RPBE on rescaled r2SCAN geometries gives a free-standing 1.06 nm thick (100) film of TiN in Fm-3m (5 atomic layers, with 5.6 N atoms/nm² adsorbed in an ordered layer on the top face, 300 K, current along [011]) (remark: not checked against measurements) a width-normalised Sharvin conductance G$_{Sh}$/W of 14.5 G₀/nm, an area-normalized ballistic conductance of 1.05 ×10¹⁵ S/m², a ratio of ballistic conductance per cross-sectional area to that of the bulk of 0.856, a relative conductivity σ/σ$_{bulk}$ (constant-τ approximation, same τ for both) of 0.718 and a G$_{bal}$/G$_{bal}$,clean along the same crystal direction of 0.835. rev-vdW-DF2 predicts that the reaction Rh(MeCp)(chd)* → Rh(chd)* + (MeCp)* on Rh(211) precovered with 7.3 CO per nm² (1.78 nm² cell, chd: 1,3-cyclohexadiene) has a breaking Rh-C bond distance at the TS of 2.34 Å, an imaginary frequency of the transition state (magnitude, rigid slab) of 95 cm^-1, a net Bader charge of the adsorbate at the transition state of 0.42 e and a ΔE$_{ZPE}$‡ for the forward reaction of -0.08 eV. DD-PBE0 on HSE06 geometries gives H$_{i}$–C$_{N}$ in hexagonal boron nitride (at the measured lattice, charge -1, spin 1/2, about C3v symmetry, nucleus: C with 1 H at 1.29 Å and 3 B at 1.51 Å, part of the defect, 1.29 Å from the atom with the most spin) (remark: this charge is never the stable one) a carbon-13 contact hyperfine coupling of 96.8 MHz, a dipolar part of the ¹³C hyperfine interaction, (A∥ − A$_{iso}$)/2 of 3.82 MHz and an integrated spin magnetization in the atom's Voronoi volume of 0.076 electrons. LAK on r2SCAN geometries predicts that BP (F-43m) at a substitutional S doping level of 6.7×10²⁰ cm⁻³ (P-site dopant fraction x = 1.56%) (periodic array of neutral dopants, at the undoped r2SCAN lattice, no spin-orbit coupling) (remark: the same calculation in HSE06 missed its lab check) has an optical effective mass for the same electron doping modeled by a rigid Fermi-level shift in the undoped host of 0.378 mₑ and a bare plasma frequency ω$_{p}$ of the pristine host under rigid-band n-type doping to the same carrier density of 1.56 eV.